Task: estimate the r²SCAN+U result for Y2Cr2O7 (I4_1/a, no. 88).
Answer: E_form -3.0 eV per atom

Q: What does r²SCAN+rVV10 shifted to the HSE06 gap give for Na2AgCeBr8 (P-1, no. 2)?
A: The n(0) is 2.14, the high-frequency dielectric constant ε_∞ is 4.58, the refractive index at a wavelength of 589 nm is 2.53, the Δn (long-wavelength limit) is 0.284, the birefringence value (Δn) at λ = 589 nm is 0.993 and the threshold energy for direct absorption of 1 per micrometer is 1.25 eV.